With DFT (r2SCAN), we obtain for the (11-20) surface of LaNi4Cu in P-6m2 a work function of 3.7 eV.

With DFT (r2SCAN), we obtain for GaPt5P (001) in P4/mmm, No. 123 a work function of 5.6 eV.